Simulation summary

* tungsten diselenide (WSe2), atomically thin sheet: DFT (PBEsol) electron affinity 3.47 eV
* ordered WS0.5Se1.5, atomically thin sheet: HSE06@PBE (remark: doubtful) electron affinity 3.47 eV
* HfSO4, sheet: revPBE electron affinity 4.71 eV
* CdSeMoO6, atomically thin sheet, +1% in-plane biaxial strain: r2SCAN meta-GGA electron affinity 5.13 eV
* indium monosulfide (InS), atomically thin sheet, +1.6% in-plane uniaxial strain perpendicular to the shortest lattice vector: DFT (PBEsol) electron affinity 4.55 eV
* BiSbS3, atomically thin sheet, +1.5% in-plane uniaxial strain perpendicular to the shortest lattice vector, other dimensions fixed: r2SCAN meta-GGA (remark: doubtful) electron affinity 5.27 eV
* ordered MoSe0.5S1.5, atomically thin sheet, +0.8% in-plane biaxial strain: PW91 electron affinity 4.37 eV
* arsenic(III) sulfide (As2S3), atomically thin sheet: DFT (PBEsol) electron affinity 3.86 eV
* GeSc2Te4, atomically thin sheet, uniaxial strain of +1.6% parallel to the shortest primitive vector: SCAN electron affinity 4.53 eV
* ordered W0.5Mo0.5S2, atomically thin sheet: AM05 electron affinity 3.93 eV
* PbI2, sheet: HSE06 hybrid DFT electron affinity 3.79 eV
* AsSbSTe2, sheet: DFT (PBE) (remark: doubtful: the k-points may have missed a band edge, or a crossing of bands) electron affinity 4.97 eV
* BiSbSe3, sheet, +2% uniaxial strain along a shortest lattice vector: HSE06@PBE (remark: doubtful) electron affinity 4.99 eV
* SnSSe, atomically thin sheet, uniaxial strain of +2.4% parallel to the shortest primitive vector: DFT (PBEsol) (remark: doubtful) electron affinity 5.57 eV
* ordered W0.5Mo0.5Te2, atomically thin sheet: DFT (PBEsol) electron affinity 3.67 eV
* bismuth trichloride (BiCl3), atomically thin sheet, -2.4% in-plane biaxial strain: DFT (PBEsol) electron affinity 4.20 eV
* SiPH6F, atomically thin sheet: PBE0@PBE (remark: doubtful) electron affinity 1.54 eV
* vanadyl molybdate (VMoO5), atomically thin sheet, -2% in-plane uniaxial strain perpendicular to the shortest lattice vector: r2SCAN meta-GGA electron affinity 5.52 eV
* TiSn3S8, atomically thin sheet, in the unit cell of ZrSn3S8: r2SCAN meta-GGA electron affinity 6.03 eV
* SnZrSSe3, atomically thin sheet: r2SCAN meta-GGA electron affinity 6.09 eV
* ordered Sn0.5Ge0.5Se0.5Te0.5, atomically thin sheet, +1.6% in-plane uniaxial strain perpendicular to the shortest lattice vector: HSE06@PBE (remark: doubtful) electron affinity 3.13 eV
* GeAsSe, atomically thin sheet, +3% in-plane biaxial strain: DFT (PBEsol) electron affinity 4.07 eV
* antimony(III) telluride (Sb2Te3), atomically thin sheet, -0.5% in-plane biaxial strain: r2SCAN meta-GGA electron affinity 3.93 eV
* SnPtS4, atomically thin sheet, +2% in-plane biaxial strain: PW91 electron affinity 4.99 eV
* ordered In0.5Ga0.5Se, atomically thin sheet: DFT-LDA (remark: doubtful) electron affinity 4.29 eV
* Bi2ScSbTe6, sheet: HSE06 hybrid DFT (remark: doubtful) electron affinity 4.47 eV
* ordered W0.75Mo0.25Te2, atomically thin sheet: PW91 electron affinity 3.76 eV
* GeSb2SeTe3, sheet, -1% uniaxial strain along a shortest lattice vector: DFT (PBEsol) (remark: doubtful) electron affinity 5.19 eV
* In2PBr, atomically thin sheet, +1.2% in-plane biaxial strain: HSE06@PBE electron affinity 5.30 eV
* Al6Te3SeS2, sheet: HSE06@PBE (remark: doubtful) electron affinity 3.49 eV
* W2MoSe6, sheet, on the lattice of W2MoS6: DFT (PBE) electron affinity 3.58 eV
* MoSSe, atomically thin sheet: DFT (PBE) (remark: doubtful) electron affinity 4.30 eV